Simulation summary

Cadmium replacing aluminum (next to 6 Al, 3 Co, 4 Rh and 1 Ru) in RuRh2Co2Al5 (space group #8) (site fraction 1/15) was studied in rVV10, where its mean density of states in a window of roughly ±0.4 eV centred on E_F equals 0.296 states/eV per atom.